Simulation summary

compound; space group; system; functional; remark; result
the gas-phase dissociation AlMe(hfac) → AlMe + hfac; -; hfac: hexafluoroacetylacetonato; PBE0-D3(BJ)//ωB97X-D3(BJ); not checked against measurements; bond strength (BDE, 0 K) 5.31 eV
excess Al atom dissolved in OSG (SiCOH) with 1 methyl : 3 Si; -; charge 0, mean over cells' lowest sites; r2SCAN; the glass is a bond-switching model; "q_Bader(Al) 2.21 e; net spin magnetization 1 μ_B"
V_O in a TiN(001)/a-HfO2/TiN(001) stack; -; 4.3 Å from the electrode's outer plane at interface 1, in the amorphous HfO2, at a site bonded to 2 Hf, 8.6×10¹³ per cm²; r2SCAN; "one site in one model; only metastable here"; "number of electrons the electrode gains from the defect, from Bader analysis 0.46; shortest distance between Hf atoms across the vacancy 3.69 Å"
bare a-Al2O3 surface; -; "surface Al atom (bonded to 3 O, and to Cl of the adsorbate; 0.2 Å below the adsorbate-free surface's top heavy atom) beside intact adsorbed AlMe2Cl, coverage 0.90 per nm²"; r2SCAN ΔSCF on r2SCAN+rVV10 geometries; "its lab check passed, but had no case like this; one small patch, and a learned potential made the glass; at best metastable, as a reacted form is lower"; "Al 2p3/2 binding energy shift relative to the substrate peak 0.02 eV; initial-state component of the Al 2p3/2 binding energy shift with respect to the substrate line -0.16 eV; Al 2p3/2 final-state shift vs. the substrate line 0.18 eV"
gas-phase reaction Al(C2H5)2(CH3) → Al(C2H5)(CH3) + C2H5; -; -; CCSD(T)//PBE0-D3(BJ); not checked against measurements; reaction enthalpy at 298 K 321.0 kJ mol⁻¹
a free-standing (100) film of 6 cation layers cut from antipolar orthorhombic (Pbca) HfO2; -; indexed on a 10.0 × 5.2 × 5.0 Å cell, with 1 × (3 O replaced by 2 N) on each face per 26 Å² cell; r2SCAN+rVV10; not checked against measurements; "percent change in the distance between cation planes 1 and 2 with respect to the bulk (counting inward from each surface and averaging the two) -0.7 %; percent change in the distance between cation planes 2 and 3 with respect to the bulk (counting inward from each surface and averaging the two) -0.7 %; percent change in the distance between cation planes 3 and 4 with respect to the bulk (counting inward from each surface and averaging the two) 0.4 %"
Si(001)-(2×1)-H surface with SB steps (rebonded); -; reaction GeH2(g) + H* → GeH3* (insertion in a surface bond) at a surface Si atom that is rebonded to a step, 4.73 nm² cell; transition-state theory on ωB97M-V//r2SCAN+rVV10 with a CCSD(T) cluster correction; not checked against measurements; "log10 of the reaction rate per free site in s⁻¹ from the gas at 1 Torr and 800 °C 4.5; log10 of the reaction rate per free site in s⁻¹ from the gas at 1 Torr and 1000 °C 4.2; log10 of the rate constant in s⁻¹ from the adsorbed state at 400 °C 10.3; log10 of the rate constant in s⁻¹ from the adsorbed state at 600 °C 10.9; log10 of the rate constant in s⁻¹ from the adsorbed state at 800 °C 11.2; log10 of the rate constant in s⁻¹ from the adsorbed state at 1000 °C 11.5"
breakup of surface-bound TiNI2 into surface-bound TiI2 and N fragments on (100)-oriented, N/Ti-terminated TiN; -; -; RPBE//rev-vdW-DF2; this method puts whole depositions too far uphill; reaction energy E_rxn, non-interacting separate adsorbates 2.94 eV
amorphous In-Ga-Zn oxide (In:Ga:Zn = 3:1:2); -; "O atom (neighbours In at 2.09 Å (which has 5 O), In at 2.16 Å (6 O), In at 2.19 Å (6 O); 3.59 Å from the defect) at an O vacancy (charge +2; the missing O was bonded to 2 In and 1 Ga; nearest metals Ga at 2.4 Å, In at 2.6 Å, Ga at 3.2 Å, In at 3.3 Å and Zn at 3.4 Å)"; HSE06 on r2SCAN geometries; "such values missed their lab check; a learned potential made the glass"; "¹⁷O quadrupolar coupling constant C_Q 5.83 MHz; asymmetry parameter of the nuclear quadrupole interaction 0.39"
aqueous cleavage of the Si-O bond of Si(OH)3-OH by HF with H3PO4; -; 3 further explicit waters, etchant at 1 mol/L, its parts already together, associative path; ωB97M-V/SMD//B3LYP-D4; this method missed its lab check; electronic energy of the product complex relative to the isolated reactants -73.8 kJ mol⁻¹
nickel silicide NiSi; Pnma; random substitution of silicon by phosphorus, 3.1 per 100 lattice sites, or 6% of the Si sites; PBEsol; -; "crystal density 6.12 g/cm^3; volume change relative to the perfect crystal with the same number of lattice sites (uncertainty at least 0.5 percentage points) -0.3 %"
wurtzite GaN; -; migration of the germanium interstitial, path: the lowest for long-range travel within one plane, charge +2; r2SCAN; not checked against measurements; migration energy 0.77 eV
gas-phase dissociation MoMeF2 → MoF2 + CH3; -; -; PBE0-D3(BJ)//ωB97X-D3(BJ); not checked against measurements; bond strength (BDE, 0 K) 2.61 eV
indium gallium zinc oxide InGaZnO4; P2/m; Vac(Zn)–Si(Ga) pair, Ga and Zn ordered in rows, charge -1, atom: O with 1 Si at 1.65 Å and 2 Zn at 2.00 to 2.04 Å, 1.6 Å from the defect; HSE06 ΔSCF on r2SCAN geometries; such values missed their lab check; "O 1s core-level shift relative to the same site in the perfect crystal 0.33 eV; O 1s BE shift referenced to the mean over O sites in the pristine host 0.39 eV"
low quartz (SiO2); -; Ag(i) center, net spin 0 μB at charge +1 and 1 μB at charge 0; HISS; "one charge is never the lowest (negative U); such values missed their lab check"; "reorganization energy in charge state +1, from the optimized geometry of charge state 0 2.59 eV; reorganization energy in charge state 0, from the optimized geometry of charge state +1 1.32 eV"
otherwise bare β2(2×4)-reconstructed GaAs(001) surface; -; reaction H* + H* → H2(g) (recombinative desorption) at a threefold atom at the trench's edge and the dimer atom that it bears (Ga-H and As-H), 2.55 nm² cell; transition-state theory on HSE06-D3(BJ)//r2SCAN+rVV10; "r2SCAN+rVV10 missed its lab check on barriers; a higher saddle may lie on the way"; "base-10 logarithm of the barrier-crossing rate constant in s⁻¹ at 400 °C 1.4; base-10 logarithm of the barrier-crossing rate constant in s⁻¹ at 550 °C 3.6; base-10 logarithm of the barrier-crossing rate constant in s⁻¹ at 700 °C 5.1"
Mo deposition on an Mo(110) substrate by thermal ALD with sequential exposures to MoO2I2 and then Zn(C2H5)2; -; doses: 10 Pa for 2 s then 100 Pa for 10 s, with 5 s purges; a mean-field microkinetic model on rev-vdW-DF2 (worse than guessing on published processes); "this model missed its lab check; saturation is unsure, as dense layers rebuild the surface; no growth of Mo, with solid C favoured; that may be false, as this functional puts deposition too far uphill"; "net growth per cycle of molybdenum at a deposition temperature of 200 °C 0.00 atoms/nm²; net growth per cycle of molybdenum at a deposition temperature of 300 °C 0.00 atoms/nm²"
180° domain wall of (100) orientation in Hf0.5Zr0.5O2 in its polar orthorhombic Pca2_1 structure; -; with the tetragonal pattern kept and the polar layers in register, cations ordered in planes that alternate along b; r2SCAN+rVV10; -; "average hafnium bond length within a domain 2.144 Å; average zirconium bond length within a domain 2.160 Å; Hf mean bond length (domain wall) 2.140 Å; Zr mean bond length (domain wall) 2.155 Å; d_mean(Zr) at the domain-wall-motion transition state 2.152 Å; d_mean(Hf) at the domain-wall-motion transition state 2.163 Å"
stannite Cu2ZnGeTe4; -; r2SCAN structure; PBEsol; "without dispersion, so weakly bound layers or chains may lie too far apart; its Fermi surface is small, so slight doping could change this greatly; it has a gap, or nearly one, in some functional, so may be no metal"; Fermi velocity averaged over the Fermi surface 3.77 ×10⁵ m/s
gaseous Ge(nacnac)2; -; nacnac: N,N'-dimethyl-2,4-pentanediiminato; PBE0-D3(BJ); a ground state's spin is unsure; singlet–triplet gap, E(triplet) − E(singlet) 3.5 kJ mol⁻¹
zinc-blende InP; -; Vac(P) center, net spin 1 μB at charge 0 and 0 μB at charge -1; DD-r2SCAN; one charge is never the lowest (negative U); "(0/-) thermodynamic transition level above the valence band edge 0.96 eV; (0/-) thermodynamic transition level below the conduction band edge 0.52 eV"
the gas-phase dissociative electron attachment e⁻ + Si(NH2)(OMe)3 → Si(NH2)(OMe)2⁻ + OCH3; -; -; B2GP-PLYP-D3(BJ)//ωB97X-D3(BJ); not checked against measurements; thermochemical threshold Eth(0 K) 4.17 eV
isolated system of one neutral nitrogen atom and one neutral zinc atom; -; lowest electronic state found, spin-unrestricted; scalar-relativistic r2SCAN; -; "⟨S²⟩ value at R = 1.5 Å 0.83; ⟨S²⟩ value at R = 1.6 Å 0.88; ⟨S²⟩ value at R = 1.8 Å 3.77; ⟨S²⟩ value at R = 2 Å 3.77"
bare Mo(110) vs. AlN(0001) with every outermost Al atom capped, NH2:NH3 = 3:1; -; "initial uptake of MoO2Cl2 after the inhibitor bis(dimethylamino)dimethylsilane (100 Pa; a full layer wherever it stays), precursor at 10 Pa"; transition-state theory on r2SCAN+rVV10 (no better than guessing on published processes); "this method missed its lab check on sticking probabilities; first steps on ideal surfaces, not a film's selectivity; the limits are for a further step that takes 1 s or no time; this approach missed its lab check on selectivity; uptake on AlN is rough; uptake on Mo(110) is rough"; "lower bound on log10(r_uptake on Mo(110) / r_uptake on AlN) at 250 °C 2.1; lower bound on log10(r_uptake on Mo(110) / r_uptake on AlN) at 400 °C 2.9; lower bound on log10(r_uptake on Mo(110) / r_uptake on AlN) at 550 °C 3.4; upper limit of the log10 uptake-rate ratio Mo(110)/AlN at 250 °C 5.4; upper limit of the log10 uptake-rate ratio Mo(110)/AlN at 400 °C 5.5; upper limit of the log10 uptake-rate ratio Mo(110)/AlN at 550 °C 5.5"
amorphous In-Zn mixed oxide with a molar In-to-Zn ratio of 5:1; -; O atom (neighbours In at 2.09 Å (which has 5 O), In at 2.11 Å (5 O), In at 2.35 Å (6 O), In at 2.39 Å (6 O)), defect-free, quenched sample 2; r2SCAN; "not checked against measurements; a learned potential made the glass"; O 1s BE shift (initial state only) vs. mean O BE of the defect-free film 0.62 eV
RP-phase Sr2TiO4; -; (001) film at -2% biaxial strain, space group I4/mmm, the ideal Ruddlesden-Popper cell's axes a ≤ b; PBEsol; the same calculation in PBEsol on the r2SCAN+rVV10 structure missed its lab check; "electronic dielectric constant along a 5.20; b-axis optical permittivity 5.20; ε^∞_cc 4.80"
Ni2Si; Pnma; Si vacancy; r2SCAN; this method missed its lab check on diffusion in compounds; "migration barrier along b 2.04 eV; Qb (formation plus migration), stoichiometric composition at 300 °C 3.02 eV"
amorphous Si3N4 bearing 4.3 NH2 groups and 4.3 NH groups per square nanometer; -; "C atom (bonded to 3 H and N; C-N 1.48 Å; one of 7 alike) of intact adsorbed Hf(NMe2)4, coverage 0.86 per nm²"; r2SCAN on r2SCAN+rVV10 geometries; "one small patch, and a learned potential made the glass; the surface is metastable, as it has a lower form; a bond of the surface opens"; "Bader atomic charge q(C) in the electronic ground state 0.26 e; C Bader charge (core-hole state, incl. hole charge) -0.82 e; screening electrons gained by the adsorbate with the core hole (Bader count, which overstates charge transfer) 0.12; range (max − min) of C 1s shifts over like atoms in the initial-state approximation 0.34 eV"
lone rhodium adatom at a B step on Rh(111) whose edge has antimony in every second site; -; -; transition-state theory on r2SCAN+rVV10 with PBEsol's prefactor; "this method missed its lab check on barriers; the adatom is metastable, as it's lower once it enters or rearranges the surface; the slab's magnetism may be an artefact; the added element's arrangement is assumed"; "Γ_hop per path on the terrace at 25 °C 8.1e+08 s⁻¹; Γ_hop per path on the terrace at 100 °C 3.9e+09 s⁻¹; Γ_hop per path on the terrace at 250 °C 2.4e+10 s⁻¹; Γ_hop per path on the terrace at 400 °C 6.5e+10 s⁻¹"
wurtzite AlN; P6_3mc; O(i) center, charge +1, 1 unpaired electron; r2SCAN; -; "minimum principal value of the onsite force-constant tensor Φii of the oxygen atom 3.6 eV/Å²; O self-force constant in the principal direction of intermediate stiffness 21.8 eV/Å²; on-site force constant of O along the stiffest direction 40.6 eV/Å²"
the aqueous cleavage of the Ga-O bond of Ga(OH)2(H2O)-OSn(OH)3 (a cluster model of an oxide of In, Ga, Zn or Sn, such as IGZO or ITO) by acid hydrolysis with H3O⁺; -; 3 further explicit waters, etchant at 1 mol/L, hydrolysis; PBE0-D3(BJ)/SMD//B3LYP-D4; "this method missed its lab check; includes the metal's uptake of water; the metal may hold too few waters; forms with a further bridge, which can be much lower, were left out"; "complexation free energy at 25 °C (reactant complex minus separated reactants) -50.4 kJ mol⁻¹; Gibbs free energy of activation for Ga–O bond cleavage at 25 °C relative to the separated reactants -10.7 kJ mol⁻¹; G(product complex) − G(separated reactants) at 25 °C -41.6 kJ mol⁻¹"
B-O bond cleavage in B(OH)F-OSi(OH)3 (a borosilicate glass cluster model) by HF with H3O⁺ in aqueous solution; -; 3 further explicit waters, etchant at 1 mol/L, its parts already together, associative path; r2SCAN-D4/SMD//B3LYP-D4; "this method missed its lab check; the change with temperature is unreliable; rough, as its top isn't a saddle"; common logarithm of the transition-state theory (TST) rate per bond per second with 1 molar pre-associated etchant at 80 °C 6.1